First-principles data

Crystal, Symmetry, Theory, Result
Al10Ru2Sc, Cmcm, DFT (r2SCAN), abs(C_Q) for Ru 18.3 MHz; max. NQR freq. (Ru) 5.27 MHz
ZnCu2MgSr2, Ibam, DFT (r2SCAN), abs(C_Q) for Mg 3.08 MHz; max. NQR freq. (Mg) 0.910 MHz; main component V_zz of the EFG tensor at Cu 2.10 ×10²¹ V/m²; asymmetry parameter η of the Cu EFG tensor 0.00; abs(C_Q) for Cu 11.2 MHz; max. NQR freq. (Cu) 5.60 MHz
PuSrLiSe3, P2_1/m, r2SCAN+rVV10, abs(C_Q) for Sr 12.4 MHz; max. NQR freq. (Sr) 2.04 MHz
Li2AlO4B, P2_1/c, DFT (r2SCAN), abs(C_Q) for B 2.68 MHz; max. NQR freq. (B) 1.37 MHz